WBr(ad) + H(ad) → W(ad) + HBr(ad) on W(110)
functional: rev-vdW-DF2
W-Br separation at the saddle point for the dissociating bond: 3.50 Å
r(Br···H) of the newly forming bond in the transition structure: 1.47 Å
ν<sub>imag</sub> of the transition state (magnitude, slab frozen): 74 1/cm
transition-state net Bader charge of the adsorbate: -0.20 e
ΔZPE‡ (forward): -0.02 eV

WBr5(a) → WBr4(a) + Br(a) on the Si-terminated (112) face of the tetragonal polymorph of WSi2
functional: rev-vdW-DF2
remark: the barrier may be too low, as DFT didn't follow the whole path
W-Br separation at the saddle point for the dissociating bond: 3.55 Å
ν<sub>imag</sub> of the transition state (magnitude, slab frozen): 32 1/cm
transition-state net Bader charge of the adsorbate: -1.41 e
ΔZPE‡ (forward): -0.01 eV